Compound & Space group & System & Theory & Remark & Result & experiment \\
\hline
tetragonal cesium iridium oxide (Cs$_{3}$IrO$_{4}$) & I4/mmm, No. 139 & Cl dopant on an O site, 1 in 16 & r2SCAN & - & lattice constant a 6.952 Å; lattice constant c 7.947 Å; mean distance from the doped site to its nearest neighbour 2.528 Å; change in volume per atom 4.791 % & - \\
trigonal intermetallic Co$_{2}$AuCu$_{3}$Sn$_{6}$ & P312, No. 149 & (11$\bar{2}$0)-oriented surface, 10.6 Å film & r2SCAN & - & work function 4.46 eV & - \\
tetragonal lanthanum iridium tin antimonide (LaIr$_{2}$SnSb) & P4/nmm, No. 129 & (1 0 0)-oriented surface, 4.4 Å film & PBEsol & doubtful & density of states within about 0.2 eV of the Fermi level 0.482 states/eV per atom & - \\
cubic intermetallic Fe$_{4}$RhPt & F$\bar{4}$3m, No. 216 & neutral Rh-site vacancy, 24-atom cell & PBEsol+DMFT & - & largest lasting moment of a d shell in the paramagnet 2.124 μB; largest instantaneous moment of a d shell 2.539 μB & - \\
monoclinic CsKNH$_{5}$ & Cm, No. 8 & - & LDA & doubtful: the cell and its end members may not have kept one structure & energy of mixing from Cs2NH5 and K2NH5 in the Cm structure 5.650 meV/atom & - \\
monoclinic KHO & P2$_{1}$/c, No. 14 & (0 1 0)-oriented surface, 7.9 Å film & PBEsol & - & surface energy 0.38 J/m² & - \\
chalcopyrite zinc germanium phosphide & I$\bar{4}$2d, No. 122 & W dopant on a Ge site, 1 in 10 & HSE06 & - & theoretical gap between filled and empty levels 0.831 eV & - \\
triclinic intermetallic Y$_{5}$Sc$_{4}$In$_{4}$ & P$\bar{1}$, No. 2 & Zr dopant on a Sc site, 1 in 8 & PET-OMAD-S (machine-learned potential) & - & substitution energy 0.29 eV & - \\
cubic intermetallic HfAgCuIn & F$\bar{4}$3m, No. 216 & (1 1 0)-oriented surface, 6.9 Å film & r2SCAN & - & work function 4.51 eV & - \\
orthorhombic intermetallic Co$_{5}$Al$_{3}$ & Cmmm, No. 65 & - & SevenNet-0 (machine-learned potential) & - & formation energy -0.41 eV per atom & - \\
zircon-type ZrSiO$_{4}$ & - & Sb dopant on a Zr site, 1 in 8 & HSE12s & doubtful & theoretical widest gap near the Fermi level 2.771 eV & undoped ZrSiO4 (body-centred tetragonal, I41/amd): band gap = 6.5 eV (approximate experimental value) \\
Pd4AgAu2 & C2/c & - & PET-OMAD-S (machine-learned potential) & - & formation energy -0.06 eV per atom & - \\